Computed values

When the (110) facet of ScAgZnAl (F$\bar{4}$3m) (6.8 Å film) is calculated with PBEsol, the density of states within about 0.2 eV of the Fermi level is 0.638 states/eV per atom. When the (11-20) surface of Ta4Al2CN (P-3m1) (4.5 Å film) is calculated with HSE06, the density of states within about 0.2 eV of the Fermi level is 0.345 states/eV per atom. When the (11$\bar{2}$0) facet of Y$_4$N$_3$ (R$\bar{3}$m) (5.2 Å film) is calculated with HSE06, the density of states within about 0.2 eV of the Fermi level is 0.518 states/eV per atom. When Y$_4$C$_2$Te (R$\bar{3}$m) is calculated with PBEsol, the density of states within about 0.2 eV of the Fermi level is 0.623 states/eV per atom, the elastic constant C11 is 127.3 GPa, the elastic constant C12 is 34.60 GPa, the elastic constant C13 is 36.35 GPa, the elastic constant C33 is 118.3 GPa and the elastic constant C44 is -7.25 GPa. When the (11$\bar{2}$0) facet of TaSnSe$_2$ (P$\bar{6}$m2) (5.1 Å film) is calculated with HSE06 (remark: doubtful), the density of states within about 0.2 eV of the Fermi level is 0.545 states/eV per atom. When the (001) facet of Sc$_2$ZnN (Cmcm) (13.3 Å film) is calculated with PBEsol, the density of states within about 0.2 eV of the Fermi level is 0.691 states/eV per atom. When the (0001) surface of Pd2AuSn4 (R-3m) (9.2 Å film) is calculated with optB86b-vdW, the density of states within about 0.2 eV of the Fermi level is 0.658 states/eV per atom. When the (10$\bar{1}$0) facet of Sr$_2$Ni$_4$GeSi (P$\bar{3}$m1) (10.5 Å film) is calculated with WC (remark: doubtful), the density of states within about 0.2 eV of the Fermi level is 0.677 states/eV per atom. We ran HSE06 on the (110) surface of Ag3Cu7 (P4mm) (3.9 Å film) (remark: doubtful) and found that its density of states within about 0.2 eV of the Fermi level is 0.225 states/eV per atom. When Zr$_2$AgAl$_2$ (P4/mbm) is calculated with rev-vdW-DF2, the density of states within about 0.2 eV of the Fermi level is 0.468 states/eV per atom. We ran PBEsol on the (110) surface of HfZrBi (I4mm) (10.6 Å film) and found that its density of states within about 0.2 eV of the Fermi level is 1.170 states/eV per atom. When Hf3NbAl2C2 (P3m1) is calculated with HISS, the density of states within about 0.2 eV of the Fermi level is 0.230 states/eV per atom.